compound	space group	system	theory	remark	result
Ca<sub>5</sub>Mg<sub>4</sub>Sr	P4/mmm	Na at the Ca position (site 2 of 3), on 1 of 20 sublattice sites	r²SCAN	-	substitution energy 0.4 eV
FeGaMnNi	F-43m	Cd at the Ga position, on 1 of 8 sublattice sites	r²SCAN+rVV10	doubtful: the cell isn't fully relaxed	near-Fermi-level density of states (DOS, window half-width ≈ 0.4 eV) 0.742 states/eV per atom; spin polarization near E<sub>F</sub> -25.16 %; net spin magnetisation per cell 44.68 Bohr magnetons; largest atomic spin magnetic moment 3.435 Bohr magnetons
Cd<sub>3</sub>MgTe<sub>4</sub>	P-43m	-	MACE-MPA-0+D3(BJ) (machine-learned potential)	-	longitudinal sound velocity v<sub>l</sub> (polycrystalline) 3.180 km/s; polycrystalline transverse sound velocity 1.438 km/s; Θ<sub>D</sub> (elastic) 148.1 K
InMg<sub>2</sub>Y<sub>3</sub>	P4/mmm	-	AM05	doubtful: it includes the strain energy of another functional's geometry	ΔE<sub>f</sub> -0.3 eV/atom
C<sub>3</sub>NZr<sub>6</sub>	C2	-	r²SCAN	-	calculated band gap 0.0 eV
Ca<sub>2</sub>CuPd<sub>2</sub>	Immm	neutral Ca vacancy, cell size N<sub>atoms</sub> = 30	GGA-PBEsol	-	near-Fermi-level density of states (DOS, window half-width ≈ 0.4 eV) 0.367 states/eV per atom
Hf<sub>2</sub>NiSi<sub>3</sub>	Fmmm	neutral antisite Si on the Ni sublattice, cell size N<sub>atoms</sub> = 36	r²SCAN-L	-	near-Fermi-level density of states (DOS, window half-width ≈ 0.4 eV) 0.327 states/eV per atom
Ag<sub>2</sub>CsRbTe<sub>4</sub>Zr	P2	Bi at the Te position (site 1 of 2), on 1 of 16 sublattice sites	GGA-PBEsol	doubtful: the moment doesn't fit the electron count, so bands are partly filled on this k-mesh	calculated maximum gap around the Fermi energy 0.799 eV; calculated energy of the lowest unoccupied state relative to the highest occupied state 0.000 eV